CoSe2 in Fd-3m, #227, (001)-oriented surface, 7.2 Å film
functional: PBEsol
density of states N(E) averaged over approximately E_F ± 0.2 eV: 0.910 states/eV per atom

Zn8Se4Te3S in R3m
functional: SevenNet-0+D3(BJ) (machine-learned potential)
ΔH_f: -0.56 eV/atom

ordered Na0.5Li0.5MnCl3 in R3, #146
functional: PBEsol
remark: doubtful
average electron effective mass: 5.55 m0

Ba3Sc2Bi4 in C2/m, #12, (110)-oriented surface, 13.8 Å film
functional: HSE06
calculated energy gap: 0.95 eV

Cs2PdS2 in Immm, #71
functional: HSE06
cell volume per atom: 29.4 Å^3/atom

Hf2TaSi2 in P4/mbm, #127, (100)-oriented surface, 6.8 Å film
functional: rMS-RPBEl
calculated energy gap: 0.00 eV

IrAlF6 in R-3, #148
functional: vdW-DF2
remark: doubtful
directionally averaged hole effective mass (harmonic mean): 7.116 m0

NiGe in P4/nmm, #129, (001)-oriented surface, 14.4 Å film
functional: PBEsol
remark: doubtful
density of states N(E) averaged over approximately E_F ± 0.2 eV: 0.501 states/eV per atom

HfTaN2 in P-3m1, #164, point defect Zr(Hf), 1 in 9
functional: PET-OMAD-S (machine-learned potential)
ΔE_sub: -0.09 eV

GaMoO4F in P4/nmm, #129, (100)-oriented surface, 6.8 Å film
functional: HSE06
CBM depth below vacuum: 4.29 eV

CsF2 in I4/mmm, #139, (001)-oriented surface, 14.2 Å film
functional: vdW-DF3-opt1
E_vac − E_VBM: 7.42 eV

Pb3ZnSTe3 in Amm2, #38
functional: GAM
remark: doubtful: it relaxed to a cell whose proportions differ from the given one's by over 8%
ΔH_f: -0.30 eV/atom